DFT results

the reaction Ru(dmbd)(CO)3* → Ru(CH3C(CH2)C(CH2)CH2)(CO)3* + H* on Al-terminated RuAl(100) precovered with 16.1 H per nm², 1.61 nm² cell, dmbd: 2,3-dimethylbutadiene by optB88-vdW//rev-vdW-DF2 (remark: the same calculation in rev-vdW-DF2 missed its lab check on clean surfaces' barriers) -> E_a from the adsorbed reactant 0.78 eV, energy of the activated complex relative to the reactant in the gas phase -1.70 eV, ΔE_TS relative to the clean surface (gas-phase reference for both) -1.05 eV
[SiO₂(C₆H₅O₃)(OH)]2- in aqueous media, tetrahedral, singlet, ligand bound by 1 phenolic O; ligand, in any protonation state: maltolate by ωB97M-V/SMD//B3LYP-D4 with no outer waters -> energy of the highest occupied molecular orbital -8.534 eV, LUMO energy level (E_LUMO, potentially a diffuse state) 0.927 eV, implicit solvation energy -974.1 kJ/mol, dipole moment (origin at the center of mass) 23.81 D
clean AlN(101̄0) surface after uptake of 6.5 F atoms/nm², reaction 1/2 F2(g) → F(surface), 0.93 nm² cell by rev-vdW-DF2//r2SCAN+rVV10 (remark: not checked against measurements; a rebuilt layer, which a real surface needn't reach) -> coverage-averaged reaction energy, 4.3 nm⁻² → this coverage -5.26 eV
initially bare Si(100), with buckled dimers (p(2×2)), then modified (added HCl: 1.7 per nm²), recoil ejection of H from the surface, kick along the outward normal to the H atom, which has 1 H-Si bond to the surface and lies 0.51 Å below the highest atom, 1.18 nm² cell at 0 K, one trajectory after a recoil of 3.706 eV by r2SCAN molecular dynamics -> net upward shift of the hydrogen atom 2.14 fs into the trajectory 0.53 Å, net upward shift of the hydrogen atom 4.94 fs into the trajectory 1.05 Å, net upward shift of the hydrogen atom 9.17 fs into the trajectory 1.56 Å, net upward shift of the hydrogen atom 15.19 fs into the trajectory 2.05 Å
monoclinic HfO₂ (P2₁/c), In–Ta complex (In_Hf–Ta_Hf), charge -1, spin 1/2, about C1 symmetry by HSE06 -> total net spin on hafnium atoms 0.07 electrons, total net spin on indium atoms 0.01 electrons, total net spin on oxygen atoms 0.24 electrons, total net spin on tantalum atoms 0.69 electrons
WO₃ (tungsten oxide) (P2₁/c), Ru in an interstitial position (Ruᵢ) by r2SCAN -> Q_Bader(Ru), q = +6 2.25 e, Q_Bader(Ru), q = +5 2.12 e, Q_Bader(Ru), q = +4 1.89 e, Q_Bader(Ru), q = +3 1.61 e, Q_Bader(Ru), q = +2 1.32 e
H-covered Si₀.₅Ge₀.₅(100) surface (2×1, 1 H on each dimer atom), etch step (*Ge)(*Si)GeF2 + HF(g) → (*Si)GeF3 + *GeH (HF breaking the Ge-Ge back bond; once the site has reacted with 1 HF), at the Ge that starts bonded to F at 1.75, F at 1.77, Si at 2.39 and Ge at 2.43 Å, whose 2.43 Å bond breaks, 1.22 nm² cell by rev-vdW-DF2//r2SCAN+rVV10 (remark: not checked against measurements; one random arrangement of the alloy) -> pre-reaction adsorption energy (negative = favorable) -0.43 eV, ΔE_rxn from isolated reactants to product 0.07 eV
indium zinc oxide (amorphous, 1 In per 5 Zn), O atom (bonded to 1 In and 3 Zn; 3.01 Å from the defect) at an O vacancy holding one H (charge +1; as H on metal; the missing O was bonded to 1 In and 3 Zn; nearest metals In at 2.0 Å, Zn at 2.1 Å, Zn at 2.3 Å, Zn at 3.1 Å and Zn at 3.2 Å) by r2SCAN (remark: such values missed their lab check; a learned potential made the glass) -> oxygen-17 quadrupolar coupling C_Q -1.68 MHz, quadrupolar asymmetry parameter η_Q 0.79
indium zinc oxide (amorphous, 1 In per 2 Zn), O atom (bonded to 4 Zn; 3.11 Å from the defect) at interstitial H (charge -1; as H on metal; nearest metals Zn at 1.8 Å, In at 2.0 Å, Zn at 2.8 Å, Zn at 3.0 Å and In at 3.0 Å) by LAK on r2SCAN geometries (remark: such values missed their lab check; a learned potential made the glass; usually not the lowest form at this charge) -> oxygen-17 quadrupolar coupling C_Q -3.19 MHz
TiSi₂ (titanium silicide) (Fddd), freestanding (001) thin film (t = 2.98 nm), with a the shortest axis and c the longest, 14 atomic layers, with 5.1 N atoms/nm² adsorbed in an ordered layer on the top face, 300 K, current along [1-10] by RPBE on rescaled r2SCAN geometries (remark: not checked against measurements; functionals differ widely on its moments) -> ballistic electrical conductance per unit transverse length 18.3 G₀/nm, ballistic conductance per unit cross-sectional area 0.469 ×10¹⁵ S/m², ratio of ballistic conductance per cross-sectional area to that of the bulk 0.765, conductivity relative to bulk at the same constant relaxation time 0.543, G_bal/G_bal,clean along the same crystal direction 1.00
amorphous In-Ga oxide (In:Ga = 1:1), Ga atom (neighbours O at 1.84, 1.84 and 1.91 Å; H at 1.61 Å; nearest metal Ga at 3.20 Å; 1.61 Å from the defect) at an O vacancy holding one H (charge 0; as H on metal; the missing O was bonded to 1 In and 2 Ga; nearest metals Ga at 1.8 Å, In at 2.1 Å, Ga at 2.8 Å, In at 3.5 Å and Ga at 3.7 Å) by r2SCAN (remark: a learned potential made the glass; it may ionize in a larger cell; this form is never the stable one in HSE06) -> l = 0 component of the spin population in the atom's PAW augmentation sphere 0.002 electrons, p component of the local spin magnetization in the PAW sphere 0.007 electrons, local d spin magnetization in the PAW sphere 0.000 electrons
MgO (Fm-3m), interstitial O, net spin 0 μB at charge 0 and 1 μB at charge -1 by DD-r2SCAN (remark: one charge is never the lowest (negative U)) -> mass-weighted atomic displacement between the relaxed 0 and -1 charge states 1.92 amu^½ Å, maximum atomic displacement between charge states 0 and -1 0.24 Å